DFT results

wurtzite AlN with Lu on 8.33% of the cation sites, (0001) film at +1% biaxial strain, one quasi-random Al44Lu4N48 cell, single domain | r2SCAN+rVV10 | clamped-ion piezoelectric constant e33 -0.40 C/m² | internal-strain part of the piezoelectric constant e33 2.32 C/m² | clamped-ion elastic constant C33 425 GPa
wurtzite AlN with In on 4.17% of the cation sites and Lu on 4.17% of the cation sites, stress-free, one quasi-random Al44In2Lu2N48 cell, single domain | r2SCAN+rVV10 | clamped-ion piezoelectric constant e33 -0.47 C/m² | internal-strain part of the piezoelectric constant e33 2.03 C/m² | clamped-ion elastic constant C33 452 GPa